{"formula": "ordered MgTe0.5Se0.5", "sg": "#129", "case": "2/2 SL", "xc": "DFT-PBE", "remark": "doubtful", "mean electronic relative permittivity": 7.771, "long-wavelength refractive index (mean over directions)": 2.788}
{"formula": "MoSTe", "case": "2D slab, parallel-stacked bilayer, Te on top of Mo", "xc": "DFT (LDA)", "remark": "doubtful", "work function [eV]": 5.90}